Computed values

We ran r²SCAN+rVV10 on a 2-atom Ni cluster on bare C54-TiSi₂(001) (lowest-energy configuration found, surface reaction allowed) (remark: this method missed its lab check; may include a change of the surface itself; it reacts with the surface, and a lower structure may well be missing; the thin slab distorts; the surface is metastable, as it has a lower form) and found that its binding energy per atom against isolated adatoms (positive if bound) is 0.16 eV.
We ran RPBE//rev-vdW-DF2 on NO adsorbed on Al/Ru-terminated RuAl(110) (slab cell with a surface area of 1.01 nm²) (remark: not checked against measurements) and found that its mean adsorption energy per adsorbate (negative if bound) (1.0 per nm²) is -2.42 eV, its mean adsorption energy per adsorbate (negative if bound) (3.9 per nm²) is -2.54 eV, its mean adsorption energy per adsorbate (negative if bound) (5.9 per nm²) is -2.47 eV, its mean adsorption energy per adsorbate (negative if bound) (7.9 per nm²) is -2.41 eV, its mean adsorption energy per adsorbate (negative if bound) (8.9 per nm²) is -2.13 eV and its mean adsorption energy per adsorbate (negative if bound) (11.8 per nm²) is -1.50 eV.
When polar o-ZrO₂ with 6.25% of the cations replaced by Ca and 3.12% of the O sites left vacant as compensation ((001) film, 0% biaxial strain, one Zr₃₀Ca₂O₆₂ SQS) is calculated with r²SCAN+rVV10 (remark: the polar phase is strongly distorted), the mean Born effective charge of Ca is 2.52 e, the mean Born effective charge of Zr is 5.35 e and the mean Born effective charge of O is -2.67 e.
We ran G0W0@ωB97X-D3(BJ)//ωB97X-D3(BJ) on gaseous SiH2(SMe2) (name: (dimethyl sulfide)dihydridosilicon) and found that its binding energy of occupied level 7 (counted from the highest, with levels of like energy grouped) is 15.4 eV, its binding energy of occupied level 8 (counted from the highest, with levels of like energy grouped) is 15.7 eV, its binding energy of occupied level 9 (counted from the highest, with levels of like energy grouped) is 16.2 eV and its binding energy of occupied level 10 (counted from the highest, with levels of like energy grouped) is 16.8 eV.
We ran DFT (PBEsol) on rutile TiO2 with 2 Ga for Ti and 1 Mo for Ti in 16 formula units (lowest arrangement found, stress-free, space group Cm, the ideal rutile cell's axes a ≤ b, single domain at 0 K and fixed strain) (remark: the same calculation in r2SCAN+rVV10 missed its lab check; functionals disagree on whether it's polar; the cell is polar, so this may be a frozen ferroelectric's response; undoped rutile TiO2 comes out much too soft) and found that its mean static permittivity is 332, its static permittivity along a is 318, its static permittivity along b is 318 and its static permittivity along c is 360.
When AlH3(N(CH3)3) adsorbed on Al/Sc-terminated Al3Sc(111) precovered with 5.2 I per nm² (1.16 nm² cell) is calculated with rev-vdW-DF2 (remark: this method missed its lab check on clean surfaces; the layer rearranges into a higher form than its reference, and a lower one may exist; an adsorbed state may be short-lived; it may split as it lands), the change in adsorption energy from the clean surface (positive if weaker) is 0.32 eV.
We ran HSE06 on r²SCAN geometries on GaSb (F4̄3m, no. 216) (uniaxial tension along [111] superimposed on a constant hydrostatic pressure of 8 GPa, other stress components relaxed, stress and strain relative to the hydrostatic state) (remark: on a coarse k-mesh that may miss the band edges) and found that its band gap (at r2SCAN's highest stress) is 0.00 eV.
We ran ωB97M-V without VV10//ωB97X-D3(BJ) on gaseous V(tBu)Cl3 (name: (tert-butyl)trichlorovanadium) (remark: not checked against measurements) and found that its mean static electronic polarizability is 19.5 Å³.
We ran DFT (r2SCAN) on an O atom (bonded to 1 In and 2 Ga; 3.51 Å from the defect) at an O vacancy (charge +2; the missing O was bonded to 3 In; nearest metals In at 2.2 Å, In at 2.3 Å, In at 2.5 Å, In at 3.4 Å and In at 3.4 Å) in amorphous In-Ga-O with In:Ga = 2:1 (remark: not checked against measurements; a learned potential made the glass; without the cell's charged background, about 0.2 eV higher per unit of positive charge; with the core hole its sign may differ) and found that its initial-state O 1s binding-energy shift (relative to its element's mean in the defect-free film) is -0.14 eV and its initial-state O 1s binding-energy shift (relative to the same atom without the defect) is 0.14 eV.
When S_N in AlN (charge 0, spin 1/2, about Cs symmetry, nucleus: S with 4 Al at 2.21 to 2.31 Å, part of the defect, 2.31 Å from the atom with the most spin) is calculated with r²SCAN on HSE06 geometries, the quadrupole coupling eQVzz/h of ³³S is 1.41 MHz and the net spin on the atom (in its Voronoi cell) is 0.000 electrons.
We ran HSE06 on r²SCAN geometries on a Zn atom (neighbours O at 1.90, 1.92 and 1.92 Å; nearest metal Zn at 3.12 Å; 2.57 Å from the defect) at an O vacancy (charge +2; the missing O was bonded to 1 Ga and 3 Zn; nearest metals Zn at 2.0 Å, Zn at 2.4 Å, Zn at 2.6 Å, Ga at 2.6 Å and Zn at 3.0 Å) in amorphous Ga-Zn-O with Ga:Zn = 1:5 (remark: such values missed their lab check; a learned potential made the glass) and found that its quadrupole coupling C_Q of ⁶⁷Zn is 49.6 MHz and its field-gradient asymmetry η is 0.08.
When Ptᵢ in corundum (Al₂O₃) (charge +1, spin 1/2, about C1 symmetry, nucleus: O with 3 Al at 1.84 to 2.06 Å and 1 Pt at 2.05 Å, 2.05 Å from the atom with the most spin) is calculated with hybrid DFT (HSE06), the principal ¹⁷O hyperfine value (smallest in size) is -25.0 MHz, the principal ¹⁷O hyperfine value (middle in size) is -25.2 MHz, the principal ¹⁷O hyperfine value (largest in size) is -74.7 MHz and the core-polarization part of the isotropic ¹⁷O hyperfine coupling is 12.8 MHz.
When the vapor-phase ligand metathesis of HfH₃(CH₃O) with BH₃ giving HfH₄ and BH₂OCH₃ is calculated with r²SCAN-D4//ωB97X-D3(BJ) (remark: not checked against measurements), the reaction enthalpy at 298 K is 70.8 kJ/mol.
We ran hybrid DFT (HSE06) on O_i point defect near the interface of a-ZrO₂ on a-Al₂O₃ (interface 1, 4.3 Å into a-ZrO₂, charge +2: bonded to 1 O + 2 Zr, charge -2: bonded to 3 Zr) (remark: one site in one model; shallow levels aren't counted; includes a wider rearrangement of the stack; the defect moves or rebonds away from this site; its depth differs with its charge) and found that its stable charge with the Fermi level at the VBM of amorphous ZrO2 is 2 e and its stable charge with the Fermi level at the CBM of amorphous ZrO2 is -2 e.
We ran DFT (r2SCAN) on a Ti atom (bonded to 4 O at 1.82 to 2.06 Å and 1 N at 1.95 Å; bonded to the added O; 1.9 Å into the amorphous Ta2O5 from the electrode's outer plane) at interstitial O (1.8 Å into the amorphous Ta2O5 from the electrode's outer plane) in a stack of TiN(001)/amorphous Ta₂O₅/TiN(001) with an excess of 5.2 O atoms nm⁻² (remark: one small model of the interface; includes a wider rearrangement of the stack; atoms move off their sites) and found that its Bader charge of Ti (ground state) is 2.25 e and its gain of electrons on the atom with a core hole (in the bands within about 1 eV of the Fermi level) is 0.93.
We ran scalar-relativistic LDA on the isolated neutral Re–Tl diatomic system (lowest electronic state found, relative to the separated-atom limit) (remark: not checked against measurements) and found that its interaction energy (0.45 Å apart) is 7953.8 eV, its interaction energy (0.5 Å apart) is 5525.0 eV, its interaction energy (0.6 Å apart) is 2845.5 eV, its interaction energy (0.7 Å apart) is 1581.5 eV, its interaction energy (0.8 Å apart) is 917.9 eV and its interaction energy (0.9 Å apart) is 551.0 eV.